| crystal | space group | system | functional | remark | work function φ [eV] | observed |
|---|---|---|---|---|---|---|
| (100)-oriented HfPd$_4$In$_3$ surface | I4/mmm | 4.6 Å thick | r²SCAN | - | 4.50 | - |
| (11$\bar{2}$0)-oriented Mo$_3$Ru$_2$Ni surface | P$\bar{6}$m2 | 6.8 Å thick | HSE | - | 4.23 | - |
| (001)-oriented Ni$_4$Al surface | I4/m | 5.3 Å thick | MVS | - | 4.89 | - |
| Zr$_2$TaS$_6$ | C2/m | sheet, 1L | rVV10 | doubtful | 5.40 | - |
| (010)-oriented ordered Zr$_{0.5}$Ti$_{1.5}$N surface | Amm2 | 3.5 Å thick | GGA-PBEsol | - | 3.82 | - |
| Ta2Ru3Al | P4/mmm | (101) surface, 11.8 Å film | HSE | - | 3.58 | - |
| (110)-oriented Nb$_2$IrPd surface | P4/mmm | 6.0 Å thick | DFT-LDA | - | 4.23 | - |
| PbS | P63/mmc | (11-20) surface, 6.1 Å film | GGA-PBEsol | - | 4.39 | PbS (Fm-3m): work function 4.8 eV |
| IrSF | - | nickel on the iridium site ($\mathrm{Ni_{Ir}}$) in a sheet, substitution level 1/12 | r2SCAN+rVV10 | doubtful | 5.33 | - |
| (001)-oriented Cu$_3$ZnAl$_2$ surface | Imma | 12.5 Å thick | r2SCAN+rVV10 | - | 4.80 | - |
| (100)-oriented CoMnS$_3$ surface | P2$_1$/m | 22.6 Å thick | GGA-PBEsol | - | 5.48 | - |
| (110)-oriented Ga-III surface | - | 6.0 Å thick | GGA-PBEsol | - | 4.53 | Ga (Cmce): work function 4.32 eV (polycrystal, photoelectric effect) |
| (100)-oriented YNbSn surface | P4/nmm | 10.4 Å thick | GGA-PBEsol | - | 3.71 | - |
| Ta3WC3 | R3m | (11-20) surface, 4.6 Å film | r2SCAN+SOC | - | 4.05 | - |
| La$_6$AlSb$_2$ | - | (10-10) film, about 7 Å thick, orientation given in the ordered crystal's axes, with lutetium in place of the outermost lanthanum | r²SCAN | - | 3.13 | - |
| La2Mo2C3 | C2/m | (010) surface, 3.4 Å film | GGA-PBEsol | - | 2.22 | - |